Cr2PN3 (Cmc21) was studied in r2SCAN, where its density equals 4.70 g/cm³, its energy above the convex hull of competing phases equals 198 meV/atom and its crystal binding energy relative to isolated atoms equals 4.62 eV/atom.